Computed values

| Crystal | Case | Functional | Remark | Result |
|---|---|---|---|---|
| CH3CH* → CH2CH* + H* on N/Ti-terminated TiN(100) | - | optB88-vdW//rev-vdW-DF2 | not checked against measurements | reaction energy (each species adsorbed separately) 0.34 eV |
| dissociation of adsorbed SiHCl into SiCl* and H* on Si-terminated t-MoSi2(112) (tetragonal) | - | r²SCAN+rVV10//rev-vdW-DF2 | not checked against measurements; the surface itself rearranges | reaction energy (each species adsorbed separately) -0.18 eV |
| the reaction Ta((CH3)3CNH)(NH2)* → Ta((CH3)3CNH)(NH)* + H* on N-terminated ε-TaN(10-11) | - | RPBE//rev-vdW-DF2 | this method puts whole depositions too far uphill | reaction energy (each species adsorbed separately) -0.88 eV |
| the reaction Al(Me-amd)Cl* → AlCl* + Me-amd* on Al/Ir-terminated IrAl(110) | Me-amd: N,N'-dimethylacetamidinate | optB88-vdW//rev-vdW-DF2 | this method puts whole depositions too far uphill | reaction energy (each species adsorbed separately) 0.26 eV |
| *CCH2CH2CO → *CCHCH2CO + *H over Ru(0001) | - | rev-vdW-DF2 | not checked against measurements | reaction energy (each species adsorbed separately) -0.06 eV |
| *BHOH → *BOH + *H over W(110) | - | RPBE//rev-vdW-DF2 | not checked against measurements | reaction energy (each species adsorbed separately) -0.18 eV |
| reaction Mo(C6H6)* + O* → Mo* + cyclo[CH(O)CHCHCHCHCH]* on Mo(321) | - | RPBE//rev-vdW-DF2 | this method puts whole depositions too far uphill | reaction energy (each species adsorbed separately) 1.55 eV |
| a-HfO2 | reaction Hf-O + HCl → Hf-Cl + H-O of one molecule with one Hf-O bond, for one 2.12 Å bond chosen as representative, with 7 O around the Hf under attack and 4 Hf around the leaving O, at 97°, 103° and 104° to the bond | r²SCAN+rVV10 | this method missed its lab check on reaction energies; a learned potential made the glass; other bonds change too; the search is unsure in glasses with a metal; the molecule falls apart with no barrier; the attacked bond doesn't fully break; includes a lasting rearrangement of the glass | reaction energy (from the free gas and the empty glass, negative if favourable) 1.85 eV |
| the reaction cyclo[C(CHCH3)CHCHCHCH]* → cyclo[C(CCH3)CHCHCHCH]* + H* on Al/Ni-terminated NiAl(110) | - | rev-vdW-DF2 | not checked against measurements | reaction energy (each species adsorbed separately) 0.55 eV |
| surface reaction Rh(CH2CHCH2)3* → Rh(CH2CHCH2)2(CH2CCH2)* + H* on the Si-terminated MnP-type RhSi(011) surface (axes b < a < c) | - | rev-vdW-DF2 | this method puts whole depositions too far uphill | reaction energy (each species adsorbed separately) -1.23 eV |
| amorphous Si28B24N54C8H10 cell representing SiBCN with 8 at.% H | reaction B-N + NH3 → B-NH2 + H-N of one molecule with one B-N bond, arithmetic mean across 3 typical bonds | r²SCAN on r²SCAN+rVV10 geometries | the same calculation in r2SCAN+rVV10 missed its lab check on reaction energies; the glass is a bond-switching model; this glass's gap and easiest reactions may be those of defects; at some sites the attacked bond doesn't fully break | reaction energy (from the free gas and the empty glass, negative if favourable) 0.38 eV |
| cleavage of CH3CNC* into CH3C* and CN* on δ-Ni2Si(100) terminated by Ni (axis convention b < a < c) | - | rev-vdW-DF2 | not checked against measurements | reaction energy (each species adsorbed separately) -0.39 eV |